Ru(0001) surface reaction H* + AlF* → HF* + Al* | harmonic transition-state theory on optB88-vdW//rev-vdW-DF2 (remark: the same calculation in rev-vdW-DF2 missed its lab check on barriers; only an estimate, as no saddle converged) | log10 of the forward rate constant in s⁻¹ (200 °C, per site at unit coverages) -12.6 | log10 of the forward rate constant in s⁻¹ (300 °C, per site at unit coverages) -7.8 | log10 of the forward rate constant in s⁻¹ (400 °C, per site at unit coverages) -4.4 | log10 of the backward rate constant in s⁻¹ (300 °C, per site at unit coverages) 13.1
F loss from adsorbed MoF5 to give MoF4* and F* on β-Mo2N(001) with Mo/N termination | harmonic transition-state theory on r2SCAN+rVV10//rev-vdW-DF2 (remark: the same calculation in rev-vdW-DF2 missed its lab check on barriers; may include the slab's own magnetism; it probably has a faster way to split) | log10 of the forward rate constant in s⁻¹ (200 °C) 2.5 | log10 of the forward rate constant in s⁻¹ (300 °C) 4.4 | log10 of the forward rate constant in s⁻¹ (400 °C) 5.7 | log10 of the backward rate constant in s⁻¹ (300 °C, per site at unit coverages) 1.1 | log10 of the reaction probability per collision from the gas (300 °C) 0.0
splitting of chemisorbed Ta(CH3)Cl2 into adsorbed Ta(CH3)Cl and a chlorine adatom on Al-terminated Al3Ta(110) | harmonic transition-state theory on r2SCAN+rVV10//rev-vdW-DF2 (remark: the same calculation in rev-vdW-DF2 missed its lab check on barriers) | log10 of the forward rate constant in s⁻¹ (200 °C) 7.2 | log10 of the forward rate constant in s⁻¹ (300 °C) 8.3 | log10 of the forward rate constant in s⁻¹ (400 °C) 9.0 | log10 of the backward rate constant in s⁻¹ (300 °C, per site at unit coverages) 10.0
the reaction Co(Cp)* → Co* + (Cp)* on Al/Co-terminated CoAl(110) | harmonic transition-state theory on r2SCAN+rVV10//rev-vdW-DF2 (remark: the same calculation in rev-vdW-DF2 missed its lab check on barriers; the energy of spin polarization is rev-vdW-DF2's; may be too high, as its change with spin is borrowed; a much lower path may exist; DFT didn't follow the whole path; the slab's lower magnetic state isn't used) | log10 of the forward rate constant in s⁻¹ (200 °C) -2.6 | log10 of the forward rate constant in s⁻¹ (300 °C) 0.0 | log10 of the forward rate constant in s⁻¹ (400 °C) 1.8
SiClI* → SiI* + Cl* on C49 TiSi2(021) (Si-terminated, a < c < b setting) | harmonic transition-state theory on optB88-vdW//rev-vdW-DF2 (remark: the same calculation in rev-vdW-DF2 missed its lab check on barriers; the saddle has no imaginary mode on a rigid slab; the surface itself rearranges) | log10 of the forward rate constant in s⁻¹ (200 °C) 10.2 | log10 of the forward rate constant in s⁻¹ (300 °C) 10.6 | log10 of the forward rate constant in s⁻¹ (400 °C) 10.8 | log10 of the backward rate constant in s⁻¹ (300 °C, per site at unit coverages) 5.2
surface dissociation step CH3CH2CH2CH2* + * → CH3CH2CH2CH* + H* on Al/Rh-terminated RhAl(110) | harmonic transition-state theory on RPBE//rev-vdW-DF2 | log10 of the forward rate constant in s⁻¹ (200 °C) 7.2 | log10 of the forward rate constant in s⁻¹ (300 °C) 8.2 | log10 of the forward rate constant in s⁻¹ (400 °C) 9.0 | log10 of the backward rate constant in s⁻¹ (300 °C, per site at unit coverages) 9.8
the reaction NCCN* → 2 CN* on Mo(110) | harmonic transition-state theory on optB88-vdW//rev-vdW-DF2 (remark: the same calculation in rev-vdW-DF2 missed its lab check on barriers) | log10 of the forward rate constant in s⁻¹ (200 °C) 9.3 | log10 of the forward rate constant in s⁻¹ (300 °C) 10.0 | log10 of the forward rate constant in s⁻¹ (400 °C) 10.5 | log10 of the backward rate constant in s⁻¹ (300 °C, per site at unit coverages) 0.0
reaction Rh(hfac)(CO)2* → Rh(CF3C(O)CC(CF3)O)(CO)2* + H* on Rh(111), hfac: hexafluoroacetylacetonate | harmonic transition-state theory on RPBE//rev-vdW-DF2 | log10 of the forward rate constant in s⁻¹ (200 °C) 1.3 | log10 of the forward rate constant in s⁻¹ (300 °C) 3.4 | log10 of the forward rate constant in s⁻¹ (400 °C) 5.0 | log10 of the backward rate constant in s⁻¹ (300 °C, per site at unit coverages) 4.1 | log10 of the reaction probability per collision from the gas (300 °C) -12.5
loss of one F atom from adsorbed SiFN(CH3)2 to the surface, forming SiN(CH3)2* and F*, on Si-terminated MoSi2(112) in the tetragonal phase | harmonic transition-state theory on RPBE//rev-vdW-DF2 (remark: the surface itself rearranges) | log10 of the forward rate constant in s⁻¹ (200 °C) 5.9 | log10 of the forward rate constant in s⁻¹ (300 °C) 7.3 | log10 of the forward rate constant in s⁻¹ (400 °C) 8.3
reaction CoCp(CO)2* → Co(cyclo[CCHCHCHCH])(CO)2* + H* on Si-terminated CoSi2(111) precovered with 16.1 Si per nm², A = 1.49 nm² | harmonic transition-state theory on RPBE//rev-vdW-DF2 (remark: the barrier may be too high, as the path starts above the reactants' lowest state; the barrier may be too low, as DFT didn't follow the whole path; may be too fast, as any rise to the separated fragments isn't counted; the reactant is unbound in this method, so this means little) | log10 of the forward rate constant in s⁻¹ (200 °C) 5.2 | log10 of the forward rate constant in s⁻¹ (300 °C) 6.7 | log10 of the forward rate constant in s⁻¹ (400 °C) 7.7
*NH3 → *NH2 + *H over Ni(111) | harmonic transition-state theory on RPBE//rev-vdW-DF2 | log10 of the forward rate constant in s⁻¹ (200 °C) -1.5 | log10 of the forward rate constant in s⁻¹ (300 °C) 0.9 | log10 of the forward rate constant in s⁻¹ (400 °C) 2.6 | log10 of the backward rate constant in s⁻¹ (300 °C, per site at unit coverages) 2.8 | log10 of the reaction probability per collision from the gas (300 °C) -10.9
surface dissociation step COH* + * → CO* + H* on Al/Ni-terminated NiAl(110) | harmonic transition-state theory on optB88-vdW//rev-vdW-DF2 (remark: the same calculation in rev-vdW-DF2 missed its lab check on barriers) | log10 of the forward rate constant in s⁻¹ (200 °C) 3.8 | log10 of the forward rate constant in s⁻¹ (300 °C) 5.4 | log10 of the forward rate constant in s⁻¹ (400 °C) 6.4 | log10 of the backward rate constant in s⁻¹ (300 °C, per site at unit coverages) -5.5
surface dissociation step CH3C(CH2)CH2* + * → CH3C(CH)CH2* + H* on N/Ti-terminated TiN(100) | harmonic transition-state theory on RPBE//rev-vdW-DF2 | log10 of the forward rate constant in s⁻¹ (200 °C) -5.1 | log10 of the forward rate constant in s⁻¹ (300 °C) -1.9 | log10 of the forward rate constant in s⁻¹ (400 °C) 0.3 | log10 of the backward rate constant in s⁻¹ (300 °C, per site at unit coverages) 9.3
CH3C(O)CHCCHCH* + O* → CH3C(O)CHCCHC* + OH* on Ir(111) | harmonic transition-state theory on r2SCAN+rVV10//rev-vdW-DF2 (remark: the same calculation in rev-vdW-DF2 missed its lab check on barriers) | log10 of the forward rate constant in s⁻¹ (200 °C, per site at unit coverages) 0.0 | log10 of the forward rate constant in s⁻¹ (300 °C, per site at unit coverages) 2.3 | log10 of the forward rate constant in s⁻¹ (400 °C, per site at unit coverages) 3.9 | log10 of the backward rate constant in s⁻¹ (300 °C, per site at unit coverages) 4.7
MoF5* + SiCl3* → MoF4* + SiCl3F* step on the (110) surface of Mo3Si with Si termination | harmonic transition-state theory on rev-vdW-DF2 (remark: this method missed its lab check on barriers; further bonds break past the saddle) | log10 of the forward rate constant in s⁻¹ (200 °C, per site at unit coverages) 3.7 | log10 of the forward rate constant in s⁻¹ (300 °C, per site at unit coverages) 5.4 | log10 of the forward rate constant in s⁻¹ (400 °C, per site at unit coverages) 6.5
reaction CN* → C* + N* on Al-terminated θ-CuAl2(001) | harmonic transition-state theory on RPBE//rev-vdW-DF2 (remark: the surface itself rearranges) | log10 of the forward rate constant in s⁻¹ (200 °C) -5.2 | log10 of the forward rate constant in s⁻¹ (300 °C) -2.2 | log10 of the forward rate constant in s⁻¹ (400 °C) 0.0 | log10 of the backward rate constant in s⁻¹ (300 °C, per site at unit coverages) -8.5